We ran DFT-r2SCAN on a Ga atom (bonded to 4 O at 1.85 to 1.87 Å) in amorphous InGaZnO4 of low density (5.53 g/cm³) (defect-free, quenched sample 4) (remark: such values missed their lab check; a learned potential made the glass; the sign means little, as η is near 1) and found that its ⁷¹Ga C_Q is 7.4 MHz and its asymmetry η_Q of the quadrupole coupling tensor is 0.90.